Computed values

α-quartz SiO2 [P3221], Al on Si's site next to As on Si's site, charge +1, spin 1/2, about C1 symmetry, nucleus: O with 1 Si at 1.60 Å and 1 Al at 1.68 Å, 2.77 Å from the atom with the most spin
functional: HSE06
remark: HSE06, which gave the structure, may spread the hole too far
isotropic ¹⁷O HFCC: -4.86 MHz
¹⁷O anisotropic hfi parameter (A∥ − a)/2: -13.1 MHz
¹⁷O quadrupolar coupling constant C_Q: -3.26 MHz
asymmetry parameter of the electric-field-gradient (EFG) tensor: 0.75
spin-up minus spin-down electron count in the atom's Voronoi cell: 0.076 electrons
net s-electron spin within the atom's projector augmented-wave sphere: 0.001 electrons